According to EAM (force field), Co3Ni2 [P-3m1] (remark: without LO-TO splitting) has a highest zone-center phonon of 317 cm⁻¹.

According to Stillinger-Weber (force field), Cd5Se2Te5Zn2 [R3m] has an elastic constant C44 of 20.31 GPa, a Poisson's ratio (Hill average) of 0.301, a longitudinal speed of sound in a polycrystal of 3.691 km/s, a transverse speed of sound in a polycrystal of 1.969 km/s and an elastic Debye temperature of 209.8 K.

At the rVV10 level, Bi3S4 [R-3m] (+1.6% biaxial strain in the (0001) plane) shows a density of states within about 0.2 eV of the Fermi level of 0.355 states/eV per atom, an energy relative to the unstrained cell of 3.356 meV/atom and a mean in-plane stress, positive in tension of 1.350 GPa.

According to MACE-MPA-0 (machine-learned potential), Ti9Al3C2N [P-3m1] (-3.6% biaxial strain in the (10-10) plane) has a volume of 13.7 Å³ per atom.

According to PET-OMat-S (machine-learned potential), Se4Ti5 [I4/m] (at 2.5 GPa) has a volume of 17.9 Å³ per atom.

At the LDA level, Br6Cs2KV [Fm-3m] (remark: doubtful: it includes the strain energy of another functional's geometry) shows a formation energy of -1.68 eV per atom.

According to N12-SX, BaNb4O12Sr [P2/m] has a computed smallest direct gap of 4.787 eV. Experiment gives Ba0.5Sr0.5Nb2O6 (alloy, P4bm) a smallest direct gap of 4.4 eV (photoelectrolysis quantum efficiency).

According to LDA, AsCsNa2 [Fm-3m] has a lowest optical phonon at the zone centre (negative if imaginary) of 64.91 cm⁻¹.

According to PBEsol, CoCrPt6 [P4mm] (-2% biaxial strain in the (001) plane) has a density of states within about 0.4 eV of the Fermi level of 1.285 states/eV per atom, a largest spin moment on one atom of 2.579 μB and a mean in-plane stress, positive in tension of -8.329 GPa.

According to LDA, GaHf4NiRu2 [R-3m] has a density of states within about 0.2 eV of the Fermi level of 0.698 states/eV per atom.

According to optB86b-vdW, MnNi3S2Se2 [Cmm2] (on the lattice of CoNi3Se2S2) has a density of states within about 0.2 eV of the Fermi level of 0.587 states/eV per atom.

At the WC level, CaCuSb [P6_3/mmc] shows a density of states within about 0.2 eV of the Fermi level of 0.182 states/eV per atom.

According to r2SCAN, Al4InRu5 [P4/mmm] has a formation energy of -0.55 eV per atom.

At the HSE06 level, SrPtPb [P63/mmc] shows a density of states within about 0.2 eV of the Fermi level of 0.349 states/eV per atom.

According to HISS, Au2Nb3V [C2/m] has a density of states within about 0.4 eV of the Fermi level of 0.473 states/eV per atom.

At the r2SCAN level, Au3MoPd4 [I4/mmm] shows a density of 14.50 g/cm³, a mean distance to the nearest neighbour of 2.769 Å, a lattice constant a of 3.995 Å, a lattice constant c of 15.96 Å and a mean distance from the Mo site to its 12 nearest neighbours of 2.775 Å.

At the PET-OMAD-S (machine-learned potential) level, CaRh2S6 [P-31m] (remark: without LO-TO splitting) shows a highest zone-center phonon of 344 cm⁻¹.

According to r2SCAN, HgMg4Se2Te3 [R3m] has an electron effective mass of 0.15 electron masses.

According to DD-RSH-CAM, Ga6PAs5 [C2] (+3% uniaxial strain along [100]) has a computed smallest direct gap of 1.325 eV.

At the TASK level, C4S6 [P2_1/c] (-2% biaxial strain in the (010) plane) shows a hole mass (harmonic mean over directions) of 2.471 m_e.

According to HSE06+D3(BJ), CrRuTe [Cmcm] (at 4 GPa) has a volume of 17.3 Å³ per atom.

At the PET-OMat-S (machine-learned potential) level, Co5MoNiTa [P4/mmm] shows an elastic constant C44 of 151.2 GPa, a Poisson's ratio (Hill average) of 0.275, a longitudinal speed of sound in a polycrystal of 5.912 km/s, a transverse speed of sound in a polycrystal of 3.295 km/s and an elastic Debye temperature of 479.9 K.

According to MACE-MPA-0 (machine-learned potential), AlCW2 [P6_3/mmc] (+3.38% shear strain between [11-20] and [0001]) has an energy relative to the unstrained cell of 6.093 meV/atom and a shear stress of 4.304 GPa.

At the PBEsol level, PbGe3 [P-4m2] (+0.5% biaxial strain in the (110) plane) shows a computed band gap of 0.00 eV.

At the AM05 level, BaFeO6Sb [P312] (remark: doubtful: it includes the strain energy of another functional's geometry) shows a formation energy of -1.68 eV per atom.

At the HSE06@PBE level, KLiSn4I10 [I422] shows a computed band gap of 2.11 eV.

According to revTPSS, Ag3F7Zn2 [I4/mmm] (at 8 GPa) has a computed smallest direct gap of 1.405 eV.

At the HSE06 level, NiPd2Sn4 [Cm] (-4.5% biaxial strain in the (010) plane) shows a density of states within about 0.2 eV of the Fermi level of 0.335 states/eV per atom.

At the WC level, AuCaGeZn2 [I4mm] shows a density of states within about 0.2 eV of the Fermi level of 0.344 states/eV per atom.

At the MS-PBEl level, O9PbSn2Sr3 [P-3m1] shows a computed band gap of 0.23 eV.

According to HSE06, Hf3Se7Te3Ti2 [P3m1] has a computed band gap of 0.00 eV.

At the PET-MAD-S 1.6 (machine-learned potential) level, Ir6MoNb [P-6m2] (+2.4% uniaxial strain along [1-100], other dimensions held) shows an energy relative to the unstrained cell of 12.26 meV/atom and a uniaxial stress, positive in tension of 11.09 GPa.